First-principles data

Within LDA, Hf3Ti2N5 (Immm) is found to have a mean density of states in a window of roughly ±0.2 eV centred on EF of 0.345 states/eV per atom.